Computed values

When an O atom (bonded to 2 In, 1 Ga and 1 Zn; 2.84 Å from the defect) at an O vacancy (charge 0; the missing O was bonded to 2 In and 1 Ga; nearest metals Ga at 1.2 Å, In at 1.8 Å, In at 2.6 Å, Ga at 3.3 Å and Zn at 3.6 Å) in low-density non-crystalline InGaZnO4 (mass density 5.53 g/cm³) is calculated with r2SCAN (remark: not checked against measurements; a learned potential made the glass; with the core hole its sign may differ), the initial-state O 1s binding-energy shift (relative to its element's mean in the defect-free film) is 0.53 eV and the initial-state O 1s binding-energy shift (relative to the same atom without the defect) is 0.20 eV.